At the r2SCAN+rVV10 level, Pnnm CuSe2(010) on P-3m1 Sm2O2S(01-11) (remark: this method failed a lab check: work of separation) shows an ideal work of separation (W_sep) of 0.46 J/m^2.

At the r2SCAN+rVV10 level, Pnma SrGd2O4(001) on P213 RuSi(100) shows an ideal work of separation (W_sep) of 1.53 J/m^2, a minimum interfacial distance of 1.68 Å and an interfacial dipole shift of -1.12 eV.

According to r2SCAN+rVV10 with HSE06 band edges, a cubic YRh2 (110)/monoclinic ZrS3 (001) stack (remark: this method failed a lab check: a barrier's change between two metals on one substrate) has a φ_Bn of 0.28 eV and a φ_Bp of 1.69 eV.

According to r2SCAN with hybrid band edges, amorphous Nd1O0.91N0.39 on 4H-SiC (remark: a learned potential made the glass; this method failed a lab check: barrier for electrons; 4f levels left out) has a conduction band offset (insulator relative to the semiconductor) of -0.568 eV.

At the HSE06 + SOC level, the junction between Al0.375Ga0.625N and Al0.5625Ga0.4375N, pseudomorphic on AlN(0001) (remark: this method failed a lab check: barrier for holes) shows a valence band step from the second layer to the first layer of 0.169 eV.

According to HSE06 + SOC, the junction between GaAs0.625Sb0.375 and In0.75Ga0.25As, pseudomorphic on InP(001) has a conduction band step from the first layer to the second layer of -0.473 eV, a valence band step from the second layer to the first layer of 0.285 eV, a theoretical bandgap of the first layer of 0.637 eV and a theoretical bandgap of the second layer of 0.448 eV.

According to DFT (r2SCAN), ErSi on Ge(111) has a specific interfacial energy of 0.49 J/m^2.

According to r2SCAN+rVV10, P-31m Ta2N(10-10) on Pca21 HfO2(100) (remark: this method failed a lab check: work of separation) has an ideal work of separation (W_sep) of 3.33 J/m^2.

At the DFT (r2SCAN) level, Ga3La on amorphous Al2O3 (remark: a learned potential made the glass) shows a vacuum WF of the gate electrode with the dielectric removed of 2.602 eV and an unrelaxed work of separation of 1.510 J/m^2.

At the r2SCAN+rVV10 level, I4/mcm CuAl2(101) on Pnnm CuSe2(010) shows an ideal work of separation (W_sep) of 1.60 J/m^2, a minimum interfacial distance of 2.34 Å and a contact potential of -0.48 eV.

According to r2SCAN+rVV10, a film of Ga (010) on graphite-structured C (0001) has a metal–substrate distance of 3.61 Å.

According to r2SCAN+rVV10 with HSE06 band edges, orthorhombic SrN6 (011) on an orthorhombic LaLuO3 (001) substrate has a valence band step from the substrate to the film of -0.12 eV and a conduction band step from the substrate to the film of -1.77 eV.

At the DFT (r2SCAN) level, the YB12–diamond (001) interface shows a specific interfacial energy of 2.00 J/m^2.

According to r2SCAN with HSE06 band edges, the Ti3Sb–diamond (111) interface (remark: this method failed its lab check) has a φ_Bn of 3.86 eV and a φ_Bp of 1.44 eV.

At the r2SCAN+rVV10 level, P63/mmc AuSn(0001) on P63/mmc BN(0001) shows a minimum interfacial distance of 3.05 Å and an interfacial dipole shift of 0.80 eV.

At the hybrid DFT (HSE06) level, phosphorus replacing silicon at the interface of C54 TiSi2(111) on Si(001) (sheet concentration of 1.12×10¹⁴ atoms/cm²) (remark: the reference site may not be converged; an idealized interface; the same calculation in r2SCAN failed its lab check) shows an E_seg (from bulk Si) of -1.18 eV, an impurity segregation energy at the interface with respect to bulk TiSi2 (C54) of -0.28 eV and a ΔE_part (C54-TiSi2 − Si) of -0.90 eV.